First-principles data

formula & theory & remark & result \\
\hline
gas-phase reaction BMe2(O2CH) → BMe2 + O2CH & r2SCAN-D4//PBE0-D3(BJ) & not checked against measurements & bond dissociation enthalpy at 298 K 500.0 kJ/mol \\
gas-phase reaction ZnH(NEtMe) → ZnH + NEtMe & PBE0-D3(BJ) & not checked against measurements & bond dissociation enthalpy at 298 K 279.1 kJ/mol; reaction entropy at 298 K and 1 bar 162 J/(mol K) \\